Simulation summary

[DD-PBE0 on HSE06 geometries] InGaZnO4 in P2/m, no. 10, vacant indium site (Va_In), Ga and Zn ordered in rows, charge 0, spin 1/2, on the In site with 6 O at a mean 2.19 Å, about C1 symmetry, nucleus: In with 6 O at 2.08 to 2.41 Å, 2.41 Å from the atom with the most spin (remark: the state is in doubt; the isotropic part lacks core polarization): ¹¹⁵In isotropic hyperfine constant = -21.6 MHz, ¹¹⁵In anisotropic HF coupling A_aniso (A∥ = A_iso + 2A_aniso) = -0.54 MHz